DFT results

1. Mg4ZnO5 (I4/mmm), at 3 GPa: r2SCAN+rVV10 calculated energy gap 3.55 eV